Simulation summary

DFT (PBEsol) run on zinc-blende AlSb, Ti_Al defect, q = -1, 2 unpaired spins (remark: its small supercell probably lowers the symmetry) finished: Ti self-force constant along the softest principal axis = 8.8 eV/Å², intermediate principal value of the onsite force-constant tensor Φii of the titanium atom = 8.8 eV/Å², Ti self-force constant along the stiffest principal axis = 8.9 eV/Å²